Simulation summary

Crystal & Space group & Case & Method & Remark & Result \\
\hline
Sb16Se21S3 & P-1 & (001) surface & the study of adsorption in HSE06+D4 (starting from r2SCAN+rVV10's structures) & on one of two sides that nearly tie; at this coverage & H adsorption energy (HSE06+D4) 0.90 eV \\
CsRb$_2$VSe$_3$S(010) surface & Cmc2$_1$, orthorhombic & - & the study of adsorption in HSE06+D4 (starting from r2SCAN+rVV10's structures) & - & H adsorption energy (HSE06+D4) 0.06 eV \\
PbAs$_2$O$_6$(110) surface & C2/c, monoclinic & - & the study of adsorption in HSE06+D4 (starting from r2SCAN's structures) & - & H adsorption energy (HSE06+D4) 0.54 eV \\
Cu$_5$S$_3$(001) surface & C2/m, monoclinic & - & the study of adsorption in HSE06+D4 (starting from r2SCAN's structures) & on one of two sides that nearly tie & H adsorption energy (HSE06+D4) -0.40 eV \\
TaVO4 & P21212 & (011) surface & the study of adsorption in HSE06+D4 (starting from r2SCAN+rVV10's structures) & - & H adsorption energy (HSE06+D4) 0.18 eV \\
BaTaF6 & R-3 & (11-20) surface, slab: large & the study of adsorption in HSE06+D4 (starting from r2SCAN's structures) & - & H adsorption energy (HSE06+D4) -0.35 eV \\
Pt$_4$Ge$_2$As$_3$Se$_3$(001) surface & P2$_1$, monoclinic & - & the study of adsorption in HSE06+D4 (starting from r2SCAN's structures) & - & H adsorption energy (HSE06+D4) -0.26 eV; S adsorption energy (HSE06+D4) -0.01 eV; E$_{ads}$(H) − E$_{ads}$(S) (HSE06+D4) -0.25 eV \\
CaPdInPb(010) surface & Cmc2$_1$, orthorhombic & - & the study of adsorption in HSE06+D4 (starting from r2SCAN's structures) & - & H adsorption energy (HSE06+D4) -0.16 eV; adsorption energy E$_{ads}$ of CO calculated using HSE06 with the D4 dispersion correction -0.69 eV; difference in adsorption energies (H minus CO) at the HSE06-D4 level 0.54 eV \\
Ti3Al5 & C2/m & (001) surface & the study of adsorption in HSE06+D4 (starting from r2SCAN's structures) & - & H adsorption energy (HSE06+D4) -0.56 eV; N adsorption energy (HSE06+D4) -1.57 eV; E$_{ads}$(H) − E$_{ads}$(N) (HSE06+D4) 1.00 eV \\
Zr$_2$TaCN$_2$(001) surface & I4/mmm, tetragonal & - & the study of adsorption in HSE06+D4 (starting from r2SCAN's structures) & - & H adsorption energy (HSE06+D4) -0.01 eV \\
2H-BaMnO3 & P63/mmc & (10-10) surface & the study of adsorption in HSE06+D4 (starting from r2SCAN's structures) & - & H adsorption energy (HSE06+D4) -0.52 eV \\
K3WO5 & P4/nmm & (101) surface & the study of adsorption in HSE06+D4 (starting from r2SCAN's structures) & - & H adsorption energy (HSE06+D4) -2.72 eV \\
B2 RhGa(110) surface & - & - & the study of adsorption in HSE06+D4 (starting from r2SCAN's structures) & - & H adsorption energy (HSE06+D4) -0.39 eV \\
Hf$_5$Ge$_4$(101) surface & Pnma, orthorhombic & - & the study of adsorption in HSE06+D4 (starting from r2SCAN's structures) & - & H adsorption energy (HSE06+D4) -1.41 eV \\
1T-MnO2 & P-3m1 & (0001) surface, slab: large & the study of adsorption in HSE06+D4 (starting from r2SCAN's structures) & - & H adsorption energy (HSE06+D4) -0.98 eV \\
Ti6CuHgC3Bi & R3m & (0001) surface & the study of adsorption in HSE06+D4 (starting from r2SCAN's structures) & on one of two sides that nearly tie & H adsorption energy (HSE06+D4) -1.14 eV \\